When Pd3NiY4As4 [Pm, No. 6] is calculated with DFT-r2SCAN (remark: doubtful: the cell and its end members may not have kept one structure), the ΔE_mix vs. Pnma YPdAs and Pnma YNiAs is 29.14 meV per atom.